{"formula": "InGaO3", "sg": "Pnma", "xc": "HSE06 hybrid DFT", "calculated energy band gap [eV]": 3.03, "measured": "InGaO3 (β-Ga2O3 type, C2/m): band gap = 3.3 eV (approximate)"}
{"formula": "corundum-type diindium trioxide", "sg": "R-3c, rhombohedral", "xc": "SevenNet-0 (machine-learned potential)", "minimum optical phonon frequency ω_min at the Γ point (imaginary modes negative) [1/cm]": 114.1}